Calculated properties

## Nb (space group Im-3m), freestanding 0.66-nm-thick (100)-oriented thin film, 4-layer slab
r²SCAN results
remark: this method missed its lab check on elements' work functions; magnetic here, unlike the bulk, perhaps spuriously
WF: 3.62 eV

## NH3 adlayer on the Mo/Si-terminated (110) surface of tetragonal MoSi2, 1.25 nm² of surface per periodic cell
rev-vdW-DF2 results
remark: the program warned about an electronic state
electron work function at a surface coverage of 5.6 nm⁻²: 2.41 eV
q_Bader per adsorbate (average, 5.6 nm⁻²): -0.07 e

## pseudomorphic Pt film on Ir(111), 1 ML
r2SCAN+rVV10 results
workfunction: 5.68 eV
shortest bond from the contact layer to a substrate Ir atom: 2.78 Å
Bader charge per atom in the first layer: -0.10 e
abs(μ_spin) per atom (Hirshfeld, top layer): 0.00 Bohr magnetons
top-layer d-band centroid relative to the Fermi energy: -2.75 eV

## acetylacetonate (acac) adlayer on Co/Si-terminated CoSi(100), 1.17 nm² cell, acac: acetylacetonate
rev-vdW-DF2 results
electron work function at a surface coverage of 0.9 nm⁻²: 4.27 eV
q_Bader per adsorbate (average, 0.9 nm⁻²): -1.44 e
electron work function at a surface coverage of 1.7 nm⁻²: 3.96 eV
q_Bader per adsorbate (average, 1.7 nm⁻²): -1.46 e
electron work function at a surface coverage of 2.6 nm⁻²: 3.50 eV
q_Bader per adsorbate (average, 2.6 nm⁻²): -0.98 e